Calculated properties

crystal & symmetry & case & method & result \\
\hline
ZrRhAuZn & I-4m2, tetragonal & - & AM05 & E$_{form}$ -0.6 eV/atom \\
YTaSbO & P4/nmm, tetragonal & - & HSE06 & atomic volume 19 Å3/atom \\
NiLi7 & Fm-3m & - & PBEsol+DMFT & maximum long-time d-shell magnetic moment in the paramagnetic phase 0.189 μB; max. instantaneous d moment 0.945 μB; effective mass enhancement 1.267 \\
Y$_2$O$_2$Se (yttrium oxyselenide) & P-3m1, trigonal & -1% strain applied along the [11-20] axis & PET-OMAD-S (machine-learned potential) & strain-induced change in total energy 0.796 meV atom⁻¹; σ$_{uniaxial}$ (tensile > 0) -1.484 GPa \\